At the HSE06 level, the Y_Hf–V_O complex in ordered Hf0.5Zr0.5O2 (Pc) (ordered alloy, ground-state structure in each charge state) (remark: not checked against measurements) shows a V_rel (q = +1, EF = VBM) of 5.4 Å3, an Ω_rel for q = +1 with EF at the conduction-band minimum of 7.1 Å3, a dΔE_f/dε for (001) in-plane biaxial strain (positive in tension), q = +1, εF = 0 at the VBM of -54 meV/% and a dE_f/dε (uniaxial stress ∥ [100], tensile ε > 0, q = +1, EF = E_VBM) of -32 meV/%.
According to DD-r²SCAN, the point defect Ni_Ga in zincblende GaAs (lowest-energy configuration for each charge state) has a relaxation volume in charge state 0 of -6.3 Å3, a slope of the defect formation energy versus biaxial strain in the (001) plane (tensile positive) for charge state 0 of 34 meV/%, a minimum ∂E_form/∂ε over orientations, uniaxial tension along [110] with lateral relaxation, charge state 0 of 17 meV/% and a strain sensitivity of the defect formation energy under [110] uniaxial tensile stress, signed maximum over orientations (q = 0) of 17 meV/%.